Calculated properties

Ru [P63/mmc], Cu-Cl pair (Cu on Ru's site and Cl off-centre on a vacant Ru site), 96-site supercell, 3.50 Å apart, on lattice sites 3.79 Å apart, sharing 2 host neighbours, Cl beside 3 Ru | DFT-r2SCAN (remark: this method missed its lab check on indium's pairs in Cu and Ag; may include binding to the vacancy beside Cl) | E_bind (> 0 attractive, < 0 repulsive) 0.021 eV
HfZrO₄ (HZO) [Pc], Si-La pair (Si_Hf–La_Zr), polar orthorhombic phase, Hf and Zr in alternate (001) planes, charge -1, C1 symmetry, local vibrational mode: the 3rd highest of 3 | PBEsol at r²SCAN's lattice (remark: its lab check passed, but had no case like this; may lie within the host's longitudinal optical band) | vibrational frequency in the harmonic approximation 776 cm^-1
MeCpRh(CHD)/H₂O₂ thermal ALD of Rh on Rh(111), doses: 10 Pa for 2 s then 100 Pa for 10 s, with 5 s purges, chd: 1,3-cyclohexadiene | a mean-field microkinetic model on rev-vdW-DF2 (worse than guessing on published processes) (remark: this model missed its lab check; the model has no sink for the precursor's carbon, so any that stays limits growth; rests on which adsorbates are assumed to crowd each other; the precursor may go on decomposing, so the real window may end far lower; the film may be impure) | lower limit of the ALD temperature window (scanned from 50 to 400 °C) 225 °C
β-Si₃N₄(0001) with 6.0 × 10^14 cm⁻² NH₂ and 6.0 × 10^14 cm⁻² NH, etch step (*N)2Si(OH)2 + H2O(g) + NH3(g) → (*N)Si(OH)3 + *NH + NH3(g) (H2O breaking the Si-N back bond, with NH3 as the proton's relay; once the site has reacted with 1 H2O; the site also has a dative bond to *NH2), 1.50 nm² supercell | RPBE//r²SCAN+rVV10 (remark: r2SCAN+rVV10 missed its lab check on barriers; a barrierless path may exist; a higher saddle may lie on the way; a lower path may exist; other bonds change too; the saddle covers only a later part of the step) | activation barrier relative to the adsorbed state 2.87 eV | transition-state energy relative to the separated reactants 2.64 eV
monoclinic ZrO2 [P21/c], C on O's site next to Hf on Zr's site, charge +1, spin 1/2, on the O site with 3 Zr at a mean 2.09 Å, about C1 symmetry, nucleus: O with 3 Zr at 2.13 to 2.29 Å and 1 Hf at 2.14 Å, 2.68 Å from the atom with the most spin | r²SCAN on HSE06 geometries (remark: in a test radical the isotropic part was over 25% off the all-electron value) | ¹⁷O isotropic hyperfine coupling constant -7.23 MHz | electron–nuclear dipolar coupling constant T for ¹⁷O (A∥ = A_iso + 2T) -2.18 MHz
(101) surface of α-cristobalite SiO₂ with a single-silanol density of 4.9 nm⁻², etch step (*O)3SiF + HF(g) → (*O)2SiF2 + *OH (HF breaking the Si-O back bond; biaxially strained by +2%), cell area 1.70 nm² | r²SCAN+rVV10 | ZPE correction to E_a (adsorbed state → TS) -0.08 eV | change in zero-point energy from the separated reactants to the transition state 0.01 eV | ZPE correction to E_ads (before reaction) 0.08 eV | zero-point vibrational energy (ZPVE) contribution to the reaction energy from isolated reactants to product 0.10 eV
GeH₄ on rutile SnO₂(110) with a fluorinated surface of 4.7 terminal and 4.7 bridging F per nm², non-dissociative adsorption, θ = 0.78 nm⁻² | r²SCAN+rVV10 (remark: at best metastable, as a reacted form is lower in r2SCAN+rVV10) | E_def,surf 0.00 eV | deformation energy of the adsorbate 0.00 eV | ΔE_int of the deformed adsorbate and slab -0.22 eV | nonlocal dispersion contribution to the adsorption energy -0.14 eV | ΔZPE of adsorption 0.03 eV | harmonic wavenumber of the highest-frequency adsorbate mode 2195 cm^-1
bond scission in Mo(NH₃)P(PF₃)₂* to give Mo(NH₃)P(PF₃)* and PF₃* on a β-Mo₂N(001) slab terminated by Mo and N atoms | optB88-vdW//rev-vdW-DF2 (remark: the same calculation in rev-vdW-DF2 missed its lab check; only an estimate, as no saddle converged) | E_TS − E_IS, with the adsorbed reactant as initial state 1.11 eV
clean (110) surface of InSb, reaction In(CH3)3(g) → In(CH3)2* + CH3* (dissociative adsorption; In(CH3)2 goes to the Sb atom and CH3 to the In atom) at two bonded surface atoms (bare In and bare Sb), 1.80 nm² supercell | r²SCAN+rVV10 (remark: this method missed its lab check on barriers; no saddle was found; the barrier from the intact adsorbed state is unknown) | activation barrier from the start of the path 0.00 eV
antiparallel bilayer of GaSe-type AlTe midway between AbbA BaaB and AbbA CbbC stacking, registry given bottom first, anions in caps | DFT (LDA) (remark: not checked against measurements) | stacking energy relative to AbbA BaaB 19.41 meV per unit cell | interlayer distance between facing atomic planes 3.517 angstrom
gas-phase ion-pair formation e⁻ + BMe2(Me-amd) → BMe2⁺ + Me-amd⁻ + e⁻, Me-amd: N,N'-dimethylacetamidinato | ωB97M-V//ωB97X-D3(BJ) (remark: not checked against measurements) | thermochemical threshold E_th(0 K) 9.34 eV
additional indium atom in the amorphous Ni₅₀Zr₅₀ matrix, relaxed from the largest voids, site-averaged | RPBE on r²SCAN geometries (remark: the same calculation in r2SCAN missed its lab check; a learned potential made the glass; single hops understate the barrier to diffusion) | single-hop diffusion barrier, easiest hop 1.14 eV
α-aluminum oxide [R3̄c], Hg at the Al position, charge +2, spin 1/2, about C1 symmetry, nucleus: Al with 6 O at 1.84 to 1.99 Å, 1.87 Å from the atom with the most spin | r²SCAN on HSE06 geometries | aluminum-27 nuclear quadrupole coupling eQV_zz/h -1.68 MHz | local spin population from Voronoi analysis -0.002 electrons
anatase titania, Zn at the Ti position, charge -1, spin 1/2, about C2v symmetry, nucleus: O with 3 Ti at 1.92 to 1.99 Å, 2.7 Å from the atom with the most spin, mean of 4 alike | DFT-HSE06 (remark: this charge is never the stable one) | ¹⁷O isotropic hyperfine coupling constant -9.18 MHz | electron–nuclear dipolar coupling constant T for ¹⁷O (A∥ = A_iso + 2T) -6.27 MHz | electric quadrupole interaction constant eQV_zz/h of O-17 -1.20 MHz | asymmetry parameter η 0.72 | local spin population from Voronoi analysis 0.035 electrons | l = 0 projected spin population in the atom's PAW sphere 0.001 electrons
trigonal Ni₂Al₃ [P3̄m1], one N atom captured by the Al monovacancy, most stable inequivalent Al site, 4 Al neighbours around N, a single Ni moved off its own site onto an Al site, including the vacancy formation energy, N supplied by NH₃ with H₂ as by-product, Al removed to elemental Al | RPBE on rescaled r²SCAN geometries (remark: not checked against measurements) | dissolution energy neglecting zero-point vibrations 3.80 eV | ΔE_sol (with r2SCAN ZPE correction) 3.39 eV
additional tungsten atom in the amorphous Ta₃N₅ matrix, charge state +2, E_F at midgap, averaged over the lowest-energy site of each cell | PBEsol on r²SCAN geometries (remark: not checked against measurements; a learned potential made the glass; charge or spin leaves the guest in some cells; the glass settled further in some cells; this method may prefer other sites) | incorporation energy with respect to bulk W -2.90 eV | insertion energy relative to an isolated W atom -12.05 eV
Ta2AlC [P63/mmc], Mg migration by the vacancy mechanism, on Al's site, paired with a vacancy of Al | RPBE on r²SCAN geometries (remark: the same calculation in r2SCAN missed its lab check) | Q at fixed vacancy concentration 0.85 eV
the transition state of the gas-phase protolysis Pt(CH3O)(MeCp)(CH3)2 + CH3OH → Pt(CH3O)2(MeCp)(CH3) + CH4, singlet path | ωB97X-D3(BJ) | H-C distance (forming bond) 1.30 angstrom | Mayer bond order (MBO) of the H–C bond being formed 0.53
ferroelectric lithium tantalate [R3c], Ag interstitial | DFT-HSE06 (remark: the guest may have taken a host atom's site) | distance between Ag and its nearest neighbor O in the +4 charge state 1.99 angstrom | distance between Ag and its nearest neighbor O in the +3 charge state 2.13 angstrom | distance between Ag and its nearest neighbor O in the +2 charge state 2.12 angstrom | distance between Ag and its nearest neighbor O in the +1 charge state 2.18 angstrom | distance between Ag and its nearest neighbor O in the 0 charge state 2.19 angstrom
hexagonal Hf (hafnium) [P6₃/mmc], vacancy-mediated Ag diffusion, substitutional on the Hf site, paired with V_Hf | RPBE on r²SCAN geometries (remark: not checked against measurements) | in-plane migration barrier, (001) plane 0.88 eV | upper bound on the 3D migration barrier 0.88 eV | energy of the highest solute–vacancy exchange transition state above the lowest-energy solute–vacancy pair 0.69 eV | vacancy–solute binding energy, positive for attraction 0.08 eV
amorphous InZnO_x (In/Zn = 1/5), O atom (bonded to 4 Zn; to 1 In and 3 Zn without the defect; 3.93 Å from the defect) at an O vacancy with one H 3.5 Å away (charge -1; as H on metal; the missing O was bonded to 1 In and 3 Zn; the metals nearest to the vacant site are In at 1.6 Å, Zn at 1.9 Å, Zn at 2.6 Å, Zn at 2.6 Å and Zn at 3.0 Å) | LAK on r²SCAN geometries (remark: such values missed their lab check; a learned potential made the glass; metals trap two of the electrons, and in HSE06 such forms are almost never as stable as charge +1; includes a lasting rearrangement of the glass) | oxygen-17 quadrupolar coupling C_Q -2.04 MHz
amorphous indium gallium zinc oxide with an atomic ratio of In:Ga:Zn = 1:4:1, Ga atom (bonded to 5 O at 1.84 to 2.08 Å), pristine structure from quench run 8 | DFT-r2SCAN (remark: such values missed their lab check; a learned potential made the glass) | ⁷¹Ga NMR quadrupolar coupling parameter C_Q -17.3 MHz | electric field gradient asymmetry parameter 0.78
MgF2(110), reaction Mg(SCH3)* + F* → Mg vacancy + MgF(SCH3)(g) at a top Mg atom (originally bonded to 5 F), 1.58 nm² cell | r²SCAN+rVV10 (remark: not checked against measurements) | E_des of the etch product 5.60 eV
cubic BN (boron nitride) [F4̄3m], Be-Be pair (Be_B–Be_B), charge -1, spin 1/2, about C2v symmetry, nucleus: N with 4 B at 1.55 to 1.57 Å, 2.47 Å from the atom with the most spin, mean of 4 alike | DFT-HSE06 | ¹⁴N principal hyperfine coupling constant (smallest in magnitude) 0.05 MHz | principal component of A(¹⁴N) with the second-largest magnitude 0.27 MHz | A(¹⁴N) principal value (largest in magnitude) 6.01 MHz | core contribution to A_iso(¹⁴N) -1.87 MHz
Ti2AlN [P63/mmc], Mn migration by the interstitial mechanism | optB86b-vdW on r²SCAN geometries | μ(Mn) at the transition state 2.15 μB
cubic TaC (tantalum monocarbide) [Fm3̄m], La impurity, rich limits from the elemental reference phases or the onset of spontaneous vacancy formation, neglecting secondary compound phases | PBEsol on r²SCAN geometries (remark: the same calculation in r2SCAN missed its lab check) | Ta-rich equilibrium activation enthalpy of diffusion via V_Ta, with its most stable site as the zero of energy 8.43 eV | equilibrium activation energy Q for diffusion via Ta vacancies in the C-rich limit, measured from its lowest-energy site 8.00 eV
clean (110) surface of AlSb, reaction Sb(CH3)3(g) → Sb(CH3)2* + CH3* (dissociative adsorption; Sb(CH3)2 goes to the Sb atom and CH3 to the Al atom) at two bonded surface atoms (bare Al and bare Sb), 1.61 nm² supercell | r²SCAN+rVV10 | net charge of the reacting Al atom from Bader analysis of the transition state 1.96 e | net charge of the reacting C atom from Bader analysis of the transition state -0.74 e
rutile germania, Os at the Ge position, charge 0, spin 1, about D2h symmetry, nucleus: O with 3 Ge at 1.88 to 1.91 Å, 3.93 Å from the atom with the most spin, mean of 8 alike | DD-PBE0 on HSE06 geometries | ¹⁷O isotropic hyperfine coupling constant -1.27 MHz | electron–nuclear dipolar coupling constant T for ¹⁷O (A∥ = A_iso + 2T) -0.37 MHz | electric quadrupole interaction constant eQV_zz/h of O-17 7.99 MHz | local spin population from Voronoi analysis 0.003 electrons
zinc-blende gallium(III) arsenide [F4̄3m], vacancy-Si pair (V_As–Si_As), total magnetic moment 1 μB for q = -1 and 0 μB for q = -2, metastable configuration at q = -1 | DD-r²SCAN (remark: one charge is never the lowest (negative U); the pair isn't bound at some charges) | E(1-/2-) - E_VBM 1.01 eV | E_CBM - E(1-/2-) 0.34 eV
cadmium-doped wurtzite ZnO (8.33% of cation sites), (0001) film, equibiaxial strain 0%, one SQS realization, cell contents Zn₄₄Cd₄O₄₈ | DFT-PBEsol (remark: not checked against measurements; the gap is narrow, which makes responses unsure) | c-axis longitudinal acoustic velocity with piezoelectric stiffening 6.13 km/s
additional rhodium atom in the amorphous GeO₂ matrix, charge state +3, E_F at midgap, averaged over the lowest-energy site of each cell | r²SCAN+rVV10 on r²SCAN geometries (remark: not checked against measurements; a learned potential made the glass) | incorporation energy with respect to bulk Rh 4.01 eV | insertion energy relative to an isolated Rh atom -1.78 eV
the reaction CC(O)CC(O)O* → OC(O)CCO* + C* on Ir(100) | optB88-vdW//rev-vdW-DF2 (remark: not checked against measurements) | reaction energy with each species adsorbed separately -0.22 eV